Computed values

formula & symmetry & case & method & remark & result \\
\hline
bare Cu(100) & - & C atom (in CH3; bonded to 3 H, and to 2 Cu of the surface; one of 2 alike) of reacted InMe3 (split into CH3In (on Cu) and 2 × CH3 (on Cu)), coverage 0.99 per nm² & r2SCAN+rVV10 & other products may be lower & minimum bond distance r_min(C–H) 1.09 Å; longest C–H bond length 1.11 Å; shortest C(adsorbate)–Cu(surface) bond length 2.09 Å; longest C–Cu bond length to the surface 2.18 Å; z − z(top heavy atom of the adsorbate-free surface) 1.9 Å \\
hydroxylated α-Al2O3(0001) surface with 15.3 bridging OH groups per nm² & - & O atom (in a molecule with no bond to the surface; bonded to C and Si; accepting an H bond from O; one of 3 alike) of intact adsorbed SiPh(OMe)3, surface concentration Γ = 0.73 nm⁻² & HSE06 ΔSCF on r2SCAN+rVV10 geometries & not checked against measurements & core-level O 1s binding-energy shift (relative to O bonded to C and Si in gaseous SiPh(OMe)3) -0.33 eV \\
solid In2(C2H6NO)2(Et)4 (C2H6NO has SMILES NCC[O-]) & - & hypothetical molecular crystal, P21/c, primitive cell containing 2 f.u., structure prototype: the Al analog & PBE0-D4//rev-vdW-DF2 & the same calculation in rev-vdW-DF2 missed its lab check on differences between like compounds; melting and decomposition are ignored; this method overstates metal-organics' vapor pressures, on average over tenfold & log₁₀(P_sat/Pa) at 25 °C -2.1; log₁₀(P_sat/Pa) at 75 °C 0.8; log₁₀(P_sat/Pa) at 125 °C 2.9; log₁₀(P_sat/Pa) at 175 °C 4.5; subl. temp. (VP = 1 mmHg) 379 K \\
hydroxylated anatase TiO2(001) at a terminal OH coverage of 4.7 nm⁻² & - & Ti atom (in ClHOTi; bonded to O and Cl, and to 2 O of the surface) of the adsorbed product of the step (O)2TiCl2* + H2O → (O)2TiCl(OH)* + HCl (earlier: TiCl4 binds at O-H and loses Cl as HCl, then the grafted group loses Cl as HCl to another O-H), surface concentration Γ = 0.78 nm⁻² & HSE06 ΔSCF on r2SCAN+rVV10 geometries & not checked against measurements; the real surface's full reconstruction is left out; the product may have lower forms; less sure for a transition metal in a compound & Ti 2p3/2 binding energy shift relative to Ti bonded to 4 Cl in gas-phase TiCl4 -1.77 eV \\
wurtzite GaN & P63mc & O on N's site next to a vacancy of Ga, net spin 1 μB at charge +1 and 2 μB at charge 0 & r2SCAN & the spin is unsure; may be a broken-symmetry spin state; this method missed its lab check & transition level ε(+/0) measured from the VBM 0.24 eV; transition level ε(+/0) measured down from the CBM 2.13 eV \\
amorphous phase of In-Ga-Zn-O with 1:2:1 cation stoichiometry & - & O atom (bonded to 1 Ga and 3 Zn; 2.48 Å from the defect) at an O vacancy with one H 3.9 Å away (charge -1; as H on metal; the missing O was bonded to 1 In and 2 Ga; the metals nearest to the vacant site are In at 1.4 Å, Ga at 1.7 Å, Zn at 2.2 Å, Ga at 2.8 Å and Zn at 3.6 Å) & r2SCAN & such values missed their lab check; a learned potential made the glass; metals trap two of the electrons, and in HSE06 such forms are almost never as stable as charge +1; the sign means little, as η is near 1 & ¹⁷O C_Q 2.36 MHz; asymmetry ηQ of the quadrupole coupling tensor 0.91 \\
ZrO2 in the antipolar orthorhombic phase, space group Pbca (No. 61) & - & pinned to the (011) surface mesh of the polar phase at -1% biaxial strain, own lowest-energy film orientation & PBEsol & not checked against measurements & relative energy with respect to the ferroelectric Pca2_1 film -13.4 meV per formula unit \\
OH⁻ attack on a Si(OSiH3)(OH)2-OSiH3 cluster representing SiO2 with Si–O bond rupture in aqueous medium & - & no extra explicit waters, [etchant] = 1 mol/L, by an associative mechanism & ωB97M-V/SMD//B3LYP-D4 & this method missed its lab check; the change with temperature is unreliable; with so few waters the barrier may be far off & Gibbs energy of activation at 80 °C taken as the largest increase from the reactants or any preceding minimum 57.0 kJ/mol; log10(k_Eyring/s⁻¹) per bond at 80 °C with 1 mol/L etchant 4.4 \\
zinc-blende GaP & F-43m & Au on Ga's site, charge -1, spin 1/2, about Cs symmetry, nucleus: P with 4 Ga at 2.36 to 2.38 Å, 7.69 Å from the atom with the most spin, mean of 2 alike & PBEsol on HSE06 geometries & the isotropic part lacks core polarization; in a test radical the isotropic part was over 25% off the all-electron value & isotropic component of the phosphorus-31 hyperfine tensor 28.5 MHz; axial hyperfine parameter b of phosphorus-31 (with A∥ = a + 2b) 9.86 MHz \\
gaseous Mo(MeCp) & - & name: (methylcyclopentadienyl)molybdenum & binary-encounter-Bethe (BEB) theory on G0W0 levels//ωB97X-D3(BJ) & not checked against measurements & peak electron-impact total ionization cross section (TICS) 23.1 Å²; electron energy at the ionization cross section maximum 66 eV \\
H2O2/NH3 oxidation of the Si-Si bond in SiH(OSiH3)(SiH3)-SiH3, a cluster model of the native oxide on silicon, in water & - & stepwise oxidation mechanism, with 3 additional explicit waters, etchant as a preformed complex at 1 M & LC-ωPBE-D3(BJ)/SMD//B3LYP-D4 & this method missed its lab check & Gibbs energy of activation at 25 °C taken as the largest increase from the reactants or any preceding minimum 68.9 kJ/mol; per-bond log10 TST rate (rate in s⁻¹) for 1 M preassociated etchant at T = 25 °C 0.7 \\
cubic BAs & F-43m & W_i, zero net charge & HSE06 (partly with r2SCAN force constants) + T-matrix & not checked against measurements; from a small supercell, whose images affect the defect strongly & lowest resonance frequency of phonon scattering from scattering phase shifts, sharp and broad resonances alike 2.8 THz \\